Simulation summary

* Cu₂C₃S₃ (P1̄, triclinic): DFT (PBEsol) formation energy 0.03 eV/atom